Calculated properties

* Li2HfN2 (P-3m1): DFT-HSE06 calculated minimum vertical gap between the valence and conduction bands 3.86 eV, calculated fundamental gap including spin–orbit effects 2.89 eV